Calculated properties

crystal & space group & case & functional & calculated band gap E$_{g}$ [eV] \\
\hline
AlFe$_{2}$GaHf$_{2}$Ir$_{2}$ & P-4m2 & - & HSE06 & 1.31 \\
Mn3Fe2Co2 & R3m & +1% biaxial strain in the (0001) plane, other dimensions held & r2SCAN+rVV10 & 0.00 \\
C$_{9}$H$_{6}$AuClN$_{3}$PS$_{3}$ & P-1 & at 2 GPa & HSE06+D3 & 3.88 \\
Cu$_{3}$Ta & Fm-3m & - & HSE06 & 0.00 \\